Calculated properties

Q: What does GGA-PBEsol give for SnPb5S2Se4 (C2/m)?
A: The density is 7.822 g/cm³, the mean distance to the nearest neighbour is 2.966 Å, the lattice constant a is 7.373 Å, the lattice constant b is 12.74 Å, the lattice constant c is 7.362 Å and the β of the conventional cell is 109.6 °.

Q: What does r2SCAN meta-GGA give for MgCdZnTe3 (Imm2)?
A: The density is 4.986 g/cm³, the mean distance to the nearest neighbour is 2.738 Å, the lattice constant a is 4.494 Å, the lattice constant b is 4.503 Å, the lattice constant c is 19.25 Å and the mean distance from the Te site to its 4 nearest neighbours is 2.764 Å.

Q: What does r2SCAN meta-GGA give for Mg4IrCuGe2 (P-6m2)?
A: The density is 5.994 g/cm³, the mean distance to the nearest neighbour is 2.635 Å, the lattice constant a is 4.297 Å, the lattice constant c is 8.633 Å and the mean distance from the Cu site to its 3 nearest neighbours is 2.481 Å.

Q: What does GGA-PBEsol give for Cu2SiS3 (Cmc2_1)?
A: The density is 4.078 g/cm³, the mean distance to the nearest neighbour is 2.169 Å, the lattice constant a is 10.82 Å, the lattice constant b is 6.296 Å, the lattice constant c is 6.007 Å and the mean distance from the Cu site to its 4 nearest neighbours is 2.265 Å.
In the lab, it shows a density of 3.81 g/cm³ (high-temperature form) and a = 3.684, c = 6.004 Å (high-temperature form, 298 K, on the paper's own axes).

Task: estimate the r2SCAN meta-GGA result for ω-niobium metal (P6/mmm).
Answer: density 8.393 g/cm³, mean distance to the nearest neighbour 2.661 Å, lattice constant a 4.892 Å, lattice constant c 2.661 Å and mean distance from the Nb site to its first shell of neighbours 2.995 Å
In experiments on Nb (bc cubic, Im-3m), the density is 8.57 g/cm³ (293 K).

Task: estimate the r2SCAN meta-GGA result for Cd2Pb2SSe3 (P3m1).
Answer: density 5.823 g/cm³, mean distance to the nearest neighbour 2.721 Å, lattice constant a 4.304 Å, lattice constant c 16.14 Å and mean distance from the Pb site to its 4 nearest neighbours 2.944 Å

Task: estimate the r2SCAN meta-GGA result for CrIr3 (Pm-3m) (-1.5% isotropic strain within the (110) plane).
Answer: density 19.37 g/cm³, mean distance to the nearest neighbour 2.651 Å, shortest distance from Cr to its first shell of neighbours 2.651 Å, longest distance from Cr to its first shell of neighbours 2.712 Å and strain normal to the (110) plane 0.767 %

Task: estimate the r2SCAN meta-GGA result for L12 VRh3 (uniaxial strain ε = +1.2% along [001]).
Answer: density 11.06 g/cm³, mean distance to the nearest neighbour 2.659 Å, shortest distance from V to its first shell of neighbours 2.659 Å, longest distance from V to its first shell of neighbours 2.680 Å and mean transverse strain -0.358 %